Simulation summary

formula; space group; functional; valence spin splitting [meV]; valence spin splitting coefficient α [eV Å]; conduction spin splitting [meV]; conduction spin splitting coefficient α [eV Å]
C15H20ClNO3; P-1; r2SCAN + spin-orbit coupling; 0.00; 0.00; 0.00; 0.00
C6H16Cl4N4Pt; P21/c; r2SCAN + spin-orbit coupling; 0.00; 0.00; 0.00; 0.00
Zn2Ni3O8; C2/m; r2SCAN + spin-orbit coupling; 0.00; 0.00; 0.00; 0.00
C2H2KN9; P21/c; r2SCAN + spin-orbit coupling; 0.00; 0.00; 0.00; 0.00